r2SCAN run on rhombohedral Sn2Pb2SSe3 (R-3m, #166), neutral S_Se defect (next to 3 Pb and 3 Sn), 32-atom simulation cell (remark: doubtful: the cells may differ in a second way, such as a distortion that only some of them made, so their differences needn't come from the stated change) finished: average outward movement of the atoms coordinating the defect site = -0.048 Å, greatest distance moved by any host atom = 0.165 Å
r2SCAN run on orthorhombic AgMo3 (Cmmm, #65), neutral V_Ag defect, 36-atom simulation cell (remark: doubtful: a label or description may not fit the structure that was computed) finished: average outward movement of the atoms coordinating the defect site = -0.047 Å
HSE06 run on Pb4SeTe3 (Pm), neutral Se-on-Te antisite (site 2 of 3), 32-atom cell finished: average outward movement of the atoms coordinating the defect site = -0.086 Å, greatest distance moved by any host atom = 0.147 Å
r2SCAN run on monoclinic Zn7MgSSe7 (Cm, #8), neutral V_Zn defect (site 4 of 5), 32-atom simulation cell finished: average outward movement of the atoms coordinating the defect site = -0.029 Å, greatest distance moved by any host atom = 0.081 Å
r2SCAN run on orthorhombic Ni10PdCo (Imm2, #44), neutral Pd_Ni defect (site 6 of 7), 36-atom simulation cell finished: average outward movement of the atoms coordinating the defect site = 0.052 Å, greatest distance moved by any host atom = 0.065 Å
r2SCAN run on tetragonal Al5Ni3PtCo (P4mm, #99), neutral V_Al defect (site 5 of 5), 40-atom simulation cell finished: average outward movement of the atoms coordinating the defect site = -0.036 Å, greatest distance moved by any host atom = 0.071 Å
r2SCAN run on triclinic Ga3ZnLa (P-1, #2), neutral La_Zn defect, 30-atom simulation cell finished: average outward movement of the atoms coordinating the defect site = 0.274 Å, greatest distance moved by any host atom = 1.013 Å
r2SCAN run on HfZr2B6 (P-31m), neutral Zr vacancy, 27-atom cell finished: average outward movement of the atoms coordinating the defect site = -0.004 Å, greatest distance moved by any host atom = 0.025 Å
r2SCAN run on trigonal Fe3LaSr2O9 (P-3m1, #164), neutral V_Fe defect (site 2 of 2), 45-atom simulation cell finished: average outward movement of the atoms coordinating the defect site = 0.175 Å, greatest distance moved by any host atom = 0.184 Å
r2SCAN+D3(BJ) run on tetragonal TiTe (P4/nmm, #129), neutral V_Ti defect, 32-atom simulation cell finished: average outward movement of the atoms coordinating the defect site = -0.024 Å, greatest distance moved by any host atom = 0.190 Å
PBEsol run on tetragonal MnRbCl2Br (I4/mcm, #140), neutral V_Cl defect, 30-atom simulation cell finished: average outward movement of the atoms coordinating the defect site = 0.276 Å, greatest distance moved by any host atom = 0.570 Å
r2SCAN run on trigonal MnNaCs2H6 (P-3m1, #164), neutral V_H defect, 30-atom simulation cell finished: average outward movement of the atoms coordinating the defect site = 0.203 Å, greatest distance moved by any host atom = 0.323 Å
r2SCAN run on HgCr2O4 (I41/amd), neutral Hg vacancy, 28-atom cell finished: average outward movement of the atoms coordinating the defect site = 0.022 Å, greatest distance moved by any host atom = 0.087 Å
r2SCAN+D3(BJ) run on orthorhombic WSSe (Pnnm, #58), neutral V_S defect, 24-atom simulation cell finished: average outward movement of the atoms coordinating the defect site = -0.053 Å, greatest distance moved by any host atom = 0.108 Å
r2SCAN run on orthorhombic Rh5Ir3 (Pmm2, #25), neutral V_Ir defect (site 1 of 2), 32-atom simulation cell finished: average outward movement of the atoms coordinating the defect site = -0.030 Å, greatest distance moved by any host atom = 0.044 Å
r2SCAN run on rhombohedral VTa4HfC4 (R-3m, #166), neutral v_V defect, 40-atom simulation cell finished: average outward movement of the atoms coordinating the defect site = 0.063 Å, greatest distance moved by any host atom = 0.077 Å
r2SCAN run on monoclinic Ag5IrSc6 (C2/m, #12), neutral V_Ag defect (site 1 of 3), 36-atom simulation cell finished: average outward movement of the atoms coordinating the defect site = -0.021 Å, greatest distance moved by any host atom = 0.126 Å
r2SCAN run on triclinic Ca8Sr3Ba3 (P-1, #2), neutral V_Ca defect (next to 2 Ba, 6 Ca and 4 Sr), 28-atom simulation cell finished: average outward movement of the atoms coordinating the defect site = 0.000 Å, greatest distance moved by any host atom = 0.186 Å
r2SCAN run on tetragonal GaIn2P3 (P-4m2, #115), neutral V_Ga defect, 24-atom simulation cell finished: average outward movement of the atoms coordinating the defect site = 0.020 Å, greatest distance moved by any host atom = 0.081 Å
r2SCAN run on cubic Bi3Mg4 (I-43d, #220), neutral Bi_Mg defect, 28-atom simulation cell finished: average outward movement of the atoms coordinating the defect site = 0.084 Å, greatest distance moved by any host atom = 0.167 Å
r2SCAN+D3(BJ) run on monoclinic PdPt5Te12 (C2/m, #12), neutral V_Te defect (site 3 of 4), 36-atom simulation cell finished: average outward movement of the atoms coordinating the defect site = 0.054 Å, greatest distance moved by any host atom = 0.110 Å
r2SCAN run on monoclinic ZnAgAu6Sr2 (C2/m, #12), neutral V_Sr defect, 30-atom simulation cell finished: average outward movement of the atoms coordinating the defect site = 0.012 Å, greatest distance moved by any host atom = 0.179 Å
r2SCAN+D3(BJ) run on trigonal Bi2Sb4Se3Te6 (P3m1, #156), neutral V_Bi defect (next to 3 Se and 3 Te), 45-atom simulation cell finished: average outward movement of the atoms coordinating the defect site = 0.087 Å, greatest distance moved by any host atom = 0.339 Å
r2SCAN run on rhombohedral Zr8C4N3O (R-3m, #166), neutral V_Zr defect (next to 3 C and 3 N), 32-atom simulation cell finished: average outward movement of the atoms coordinating the defect site = 0.109 Å, greatest distance moved by any host atom = 0.132 Å
r2SCAN run on monoclinic GaBiO3 (Cm, #8), neutral V_Bi defect, 30-atom simulation cell finished: average outward movement of the atoms coordinating the defect site = 0.243 Å, greatest distance moved by any host atom = 0.694 Å
HSE06 run on trigonal AlLiFr2F6 (P-3m1, #164), neutral V_F defect, 30-atom simulation cell finished: average outward movement of the atoms coordinating the defect site = 0.062 Å, greatest distance moved by any host atom = 0.130 Å
r2SCAN run on orthorhombic AlGaCuTa (Pmmm, #47), neutral V_Ta defect, 32-atom simulation cell finished: average outward movement of the atoms coordinating the defect site = -0.070 Å, greatest distance moved by any host atom = 0.111 Å
r2SCAN run on GaAl5P3Sb3 (Pmm2), neutral Ga-on-P antisite (site 2 of 2), 24-atom cell finished: average outward movement of the atoms coordinating the defect site = 0.066 Å, greatest distance moved by any host atom = 0.127 Å
r2SCAN run on Zr4CuN2 (P21/m), neutral Zr vacancy (4-fold site), 28-atom cell finished: average outward movement of the atoms coordinating the defect site = 0.199 Å, greatest distance moved by any host atom = 0.243 Å
r2SCAN run on tetragonal Bi4GaCa2 (I4/mmm, #139), neutral V_Ca defect, 28-atom simulation cell finished: average outward movement of the atoms coordinating the defect site = -0.166 Å, greatest distance moved by any host atom = 0.377 Å
r2SCAN run on hexagonal MoHfN2 (P-6m2, #187), neutral V_Hf defect, 32-atom simulation cell finished: average outward movement of the atoms coordinating the defect site = 0.063 Å, greatest distance moved by any host atom = 0.685 Å
r2SCAN run on tetragonal Pt14HfMg (P4/mmm, #123), neutral V_Pt defect (site 5 of 5), 32-atom simulation cell finished: average outward movement of the atoms coordinating the defect site = -0.053 Å, greatest distance moved by any host atom = 0.103 Å